Compound	Case	Functional	Remark	Result
tantalum-doped 2H-MoS2 (P63/mmc) at a doping level of 3.7×10²⁰ atoms/cm³ (2% Mo-site substitution)	bulk layered crystal, periodic array of neutral dopants, at the undoped r2SCAN+rVV10 lattice, no spin-orbit coupling	LAK on r²SCAN+rVV10 geometries	not checked against measurements	E_VBM − E_F 0.223 eV; ε_c − ε_F 1.277 eV
3C-SiC (F-43m) with B on 3.12% of the Si sites (1.5×10²¹ cm⁻³)	periodic array of neutral dopants, at the undoped r2SCAN lattice, no spin-orbit coupling	TASK on r²SCAN geometries	not checked against measurements	valence band maximum relative to the Fermi level in the undoped crystal with the same hole density and a uniform neutralising background 0.165 eV
SiGe (F-43m) with Ga on 1.56% of the Ge sites (3.7×10²⁰ cm⁻³)	ordered alloy, periodic array of neutral dopants, at the undoped r2SCAN lattice, no spin-orbit coupling	TASK on r²SCAN geometries	not checked against measurements	E_VBM − E_F 0.210 eV; ε_c − ε_F 1.275 eV
SiGe:Tl (F-43m, [Tl] = 1.5×10²¹ cm⁻³, 6.25% of the Si sublattice)	ordered alloy, periodic array of neutral dopants, at the undoped r2SCAN lattice, no spin-orbit coupling	LAK on r²SCAN geometries	not checked against measurements	E_VBM − E_F 0.375 eV; ε_c − ε_F 1.215 eV
Be-doped GaN (P63mc, 6.25% of Ga sites substituted, 2.7×10²¹ cm⁻³)	periodic array of neutral dopants, at the undoped r2SCAN lattice, no spin-orbit coupling	LAK on r²SCAN geometries	not checked against measurements	valence band maximum relative to the Fermi level in the undoped crystal with the same hole density and a uniform neutralising background 0.264 eV
phosphorus-doped 2H-MoS2 (P63/mmc) at a doping level of 3.7×10²⁰ atoms/cm³ (1% S-site substitution)	bulk layered crystal, periodic array of neutral dopants, at the undoped r2SCAN+rVV10 lattice, no spin-orbit coupling	TASK on r²SCAN+rVV10 geometries	not checked against measurements	valence band maximum relative to the Fermi level in the undoped crystal with the same hole density and a uniform neutralising background 0.252 eV
Si3Ge in the P-4m2 structure with 12.5% B occupancy of the Ge sublattice (1.5×10²¹ cm⁻³)	ordered alloy, periodic array of neutral dopants, at the undoped r2SCAN lattice, no spin-orbit coupling	HSE06 on r²SCAN geometries	not checked against measurements	Fermi level depth below the valence band maximum (undoped host, rigid-band approximation, same hole concentration) 0.423 eV; g(E_F) of the undoped host in the rigid-band model at equal hole concentration 5.9e+21 per eV per cm³
heavily doped InAs (F-43m) with 3.7% substitution of In by Mg ([Mg] = 6.6×10²⁰ cm⁻³)	periodic array of neutral dopants, at the undoped r2SCAN+rVV10 lattice, no spin-orbit coupling	LAK on r²SCAN geometries	not checked against measurements	E_VBM − E_F 0.187 eV; ε_c − ε_F 0.837 eV
B-doped 4H-SiC (P6₃mc, 1.0×10²¹ cm⁻³, 2.08% of Si sites substituted)	periodic array of neutral dopants, site beside 4 C (hexagonal), at the undoped r2SCAN lattice, site symmetry 3m, no spin-orbit coupling	HSE06 on r²SCAN geometries	not checked against measurements; another form is close in energy, and other methods may prefer it	valence band maximum relative to the Fermi level in the undoped crystal with the same hole density and a uniform neutralising background 0.183 eV
hexagonal WS2 (2H, P63/mmc) with 12.5% V occupancy of the W site (2.3×10²¹ V atoms/cm³)	bulk layered crystal, periodic array of neutral dopants, at the undoped r2SCAN+rVV10 lattice, no spin-orbit coupling	LAK on r²SCAN+rVV10 geometries	not checked against measurements	valence band maximum relative to the Fermi level in the undoped crystal with the same hole density and a uniform neutralising background 0.765 eV
InP (F-43m) with Be on 1.56% of the In sites (3.1×10²⁰ cm⁻³)	periodic array of neutral dopants, at the undoped r2SCAN+rVV10 lattice, no spin-orbit coupling	LAK on r²SCAN geometries	not checked against measurements	E_VBM − E_F 0.103 eV; ε_c − ε_F 1.697 eV
GaAs (F-43m) with Mg on 3.12% of the Ga sites (6.9×10²⁰ cm⁻³)	periodic array of neutral dopants, at the undoped r2SCAN lattice, no spin-orbit coupling	HSE06 on r²SCAN geometries	not checked against measurements	Fermi level depth below the valence band maximum (undoped host, rigid-band approximation, same hole concentration) 0.228 eV; g(E_F) of the undoped host in the rigid-band model at equal hole concentration 4.7e+21 per eV per cm³
heavily doped InAs (F-43m) with 3.12% substitution of In by Be ([Be] = 5.6×10²⁰ cm⁻³)	periodic array of neutral dopants, at the undoped r2SCAN+rVV10 lattice, no spin-orbit coupling	HSE06 on r²SCAN geometries	not checked against measurements	Fermi level depth below the valence band maximum (undoped host, rigid-band approximation, same hole concentration) 0.190 eV; g(E_F) of the undoped host in the rigid-band model at equal hole concentration 4.5e+21 per eV per cm³
arsenic-doped 2H-MoSe2 (P63/mmc) at a doping level of 3.2×10²⁰ atoms/cm³ (1% Se-site substitution)	bulk layered crystal, periodic array of neutral dopants, at the undoped r2SCAN+rVV10 lattice, no spin-orbit coupling	LAK on r²SCAN+rVV10 geometries	not checked against measurements	valence band maximum relative to the Fermi level in the undoped crystal with the same hole density and a uniform neutralising background 0.182 eV
2H-phase WS2 (P63/mmc) with 2% V-for-W substitution (dopant concentration 3.7×10²⁰ cm⁻³)	bulk layered crystal, periodic array of neutral dopants, at the undoped r2SCAN+rVV10 lattice, no spin-orbit coupling	TASK on r²SCAN+rVV10 geometries	not checked against measurements	valence band maximum relative to the Fermi level in the undoped crystal with the same hole density and a uniform neutralising background 0.279 eV
InAs (F-43m) with C on 3.7% of the As sites (6.6×10²⁰ cm⁻³)	periodic array of neutral dopants, at the undoped r2SCAN+rVV10 lattice, no spin-orbit coupling	HSE06 on r²SCAN geometries	not checked against measurements	valence band maximum relative to the Fermi level in the undoped crystal with the same hole density and a uniform neutralising background 0.218 eV